Calculated properties

Q: What does r²SCAN shifted to the HSE06 gap give for silicon pyrophosphate (SiP2O7) [P6_3/m, no. 176]?
A: The refractive index extrapolated to infinite wavelength is 1.57, the electronic part of the relative permittivity (ε_el) is 2.47, the refractive index at 589 nm is 1.58, the birefringence in the long-wavelength limit is 0.017, the birefringence (λ = 589 nm) is 0.017 and the V_d is 95.

Task: estimate the r²SCAN shifted to the HSE06 gap result for calcium zirconium borate (CaZr(BO3)2) [R-3, no. 148].
Answer: refractive index extrapolated to infinite wavelength 1.77, electronic part of the relative permittivity (ε_el) 3.14, refractive index at 589 nm 1.79, birefringence in the long-wavelength limit 0.072, birefringence (λ = 589 nm) 0.075 and V_d 52

Task: estimate the r²SCAN+U shifted to the HSE06 gap result for maricite sodium iron phosphate.
Answer: refractive index extrapolated to infinite wavelength 1.68, electronic part of the relative permittivity (ε_el) 2.81, refractive index at 589 nm 1.69, birefringence in the long-wavelength limit 0.000, birefringence (λ = 589 nm) 0.002 and V_d 52
Experiment gives NaFePO4 (Pnma) a refractive index of 1.695 (maricite, at 589 nm).

Task: estimate the r²SCAN+U shifted to the HSE06 gap result for SrVSiO5 [C2/c, no. 15].
Answer: refractive index extrapolated to infinite wavelength 2.01, electronic part of the relative permittivity (ε_el) 4.03, refractive index at 589 nm 2.10, birefringence in the long-wavelength limit 0.322, birefringence (λ = 589 nm) 0.415 and direct optical absorption onset E_onset at 1 μm⁻¹ 2.60 eV